Computed values

HfBa3O5 (space group I4/mcm) | DFT (PBE) | heat of formation: -2.87 eV atom⁻¹
BN (space group F-43m), (110) surface, 8.9 Å film | MACE-MPA-0 (machine-learned potential) | E_surf: 2.88 J m-2
Pt2GeSi (space group P21/c), (0 0 1) slab, 11.0 Å film | PET-OMAD-S (machine-learned potential) | E_surf: 1.46 J m-2
W2SeS3 (space group Cm) | PBE+D3(BJ) | static dielectric constant ε0: 12.2